First-principles data

[AM05] Cu2IrAg (No. 123) (remark: doubtful): mean Fermi velocity ⟨vF⟩ = 4.567 10⁵ m/s
[mBEEF] ZrTiPdIn (P4mm) (remark: doubtful): mean Fermi velocity ⟨vF⟩ = 2.956 10⁵ m/s
[DFT-PBEsol] Y2PdAg (No. 123): mean Fermi velocity ⟨vF⟩ = 5.573 10⁵ m/s
[TPSS] FeSi (Pm-3m), +3% biaxial strain in the (001) plane (remark: doubtful): mean Fermi velocity ⟨vF⟩ = 1.734 10⁵ m/s
[DFT-HSE06] LuCoC2 (No. 38) (remark: doubtful): mean Fermi velocity ⟨vF⟩ = 2.600 10⁵ m/s
[SCAN+rVV10] MgScIrPt (F-43m): mean Fermi velocity ⟨vF⟩ = 4.724 10⁵ m/s
[DFT-PBEsol] Ti2Rh (No. 139), biaxially strained by -3.6% in the (001) plane: mean Fermi velocity ⟨vF⟩ = 4.631 10⁵ m/s, strain energy = 36.67 meV per atom, ⟨σ∥⟩ (tension positive) = -10.85 GPa
[DFT-HSE06] CsCl-type IrAl, biaxially strained by +1.5% in the (110) plane (remark: doubtful): mean Fermi velocity ⟨vF⟩ = 4.457 10⁵ m/s